1. amorphous gallium-zinc oxide (1:1 Ga:Zn), Ga atom (bonded to 4 O; 3.78 Å from the defect) at an O vacancy holding one H (charge +1; as H on metal; the missing O was bonded to 2 Ga and 1 Zn; nearest metals Ga at 1.8 Å, Zn at 2.1 Å, Ga at 2.8 Å, Zn at 2.9 Å and Ga at 3.2 Å): HSE06 on r²SCAN geometries (remark: such values missed their lab check; a learned potential made the glass) ⁷¹Ga C_Q -6.4 MHz